Q: What does r2SCAN give for SrPd3Ga5 (space group Cmcm)?
A: The dNN(Pd–Ga) is 2.47 Å, the NN Ga–Ga separation is 2.50 Å and the dNN(Sr–Pd) is 3.37 Å.